Simulation summary

With r²SCAN+rVV10, we obtain for a 2D form of trigonal Fe2Te in P-3m1 (2-layer slab) (remark: doubtful) a local orbital moment on the most magnetic species of 0.071 μB.
Calculations on cubic NbCo4Ag in F-43m with r2SCAN (remark: doubtful) yield a local orbital moment on the most magnetic species of 0.084 μB.